Calculated properties

We ran PET-OMAD-S (machine-learned potential) on K2CdBr3Cl (space group Cm) and found that its polycrystalline shear wave velocity is 1.484 km/s and its Debye temperature from elastic constants is 157.5 K.
When Fe8Co2GaSn (space group I4/mmm) is calculated with PET-OMat-S (machine-learned potential), the polycrystalline shear wave velocity is 2.776 km/s and the Debye temperature from elastic constants is 397.8 K.
When SrSiAsP (space group I212121) is calculated with PET-OMat-S (machine-learned potential), the polycrystalline shear wave velocity is 2.376 km/s and the Debye temperature from elastic constants is 272.1 K.
We ran PBEsol on Cs2NaInBr4 (space group P2/m) and found that its polycrystalline shear wave velocity is 1.279 km/s and its Debye temperature from elastic constants is 127.0 K.